Simulation summary

compound; space group; theory; result
rhombohedral RbEuO2; #166; r²SCAN; "magnitude of e²qQ/h at the O site 0.883 MHz; frequency of the uppermost O NQR line 0.265 MHz"
monoclinic C18H20N6O10; #5; r2SCAN+rVV10 shifted to the HSE06 gap; "n(589 nm) at 3° from c 1.63; RI at 589 nm (along b) 1.95; refractive index at 589 nm nearly normal to the bc plane 2.43"
tetragonal Ba2AuIn7; #115; r²SCAN; maximum ρλ over the transport axes 43.4 ×10⁻¹⁶ Ω m²
monoclinic NaHgGaBr4; #12; r2SCAN+rVV10; "mean net atomic charge of Na from Bader analysis 0.88 e; mean net atomic charge of Hg from Bader analysis 0.00 e; mean net atomic charge of Ga from Bader analysis 1.40 e; mean net atomic charge of Br from Bader analysis -0.57 e"